Simulation summary

crystal & space group & system & theory & remark & result \\
\hline
Au$_2$N$_5$Zr$_6$ & R$\bar{3}$m & - & r2SCAN & - & V/N 13.9 Å³ per atom \\
ScRhTe & F-43m & - & G0W0 from r2SCAN & - & calculated G₀W₀ quasiparticle band gap 0.79 eV \\
Cu$_{16}$O$_{24}$OsSi$_7$ & Pm & - & B3LYP & - & net magnetization 0.00 μB per atom \\
CaCu$_4$La & P6/mmm & (11$\bar{2}$4) surface plane & r2SCAN & - & work function Φ 3.05 eV \\
Fe$_3$NiP$_3$ & Pnma & - & r2SCAN & - & incompressibility 162 GPa \\
Al$_3$B$_2$LiO$_{10}$Si & P2$_1$ & - & HSE06 & - & calculated E$_g$ (direct) 8.67 eV \\
Ge$_8$IrPd$_{21}$Te$_6$ & Cm & (001) surface plane & PET-MAD, on structures that it relaxed and DFT didn't & on the first side of (001), next to Ir & H$_2$ dissociation final-state energy E$_{FS}$ (adjacent fragments, ML potential energies and geometries) -0.70 eV \\
Mn$_8$O$_{40}$Si$_{15}$Ti & P$\bar{1}$ & - & r2SCAN+U & the magnetic order is undecided & maximum local magnetic moment 4.18 Bohr magnetons; saturation magnetisation μ_0M_s 0.00 T; energy advantage of parallel spin alignment over the best alternative arrangement -3 meV per magnetic atom \\
Cu$_2$GeI$_4$ & P$\bar{3}$m1 & - & r2SCAN & - & V/N 31.8 Å³ per atom \\
MnNi$_4$Th & F$\bar{4}$3m & - & r2SCAN & - & ΔH$_f$ -0.33 eV per atom \\
Cu$_3$Ir$_2$O$_{24}$Pt$_3$Ru$_4$ & Immm & - & r2SCAN & the magnetic order is undecided & net magnetization 0.04 μB per atom \\
C$_4$Hf$_3$Nb & R$\bar{3}$m & - & r2SCAN & - & V/N 12.2 Å³ per atom \\